DFT results

Task: estimate the HSE result for InAlSb$_{2}$ (space group R3m).
Answer: computed direct band gap 1.032 eV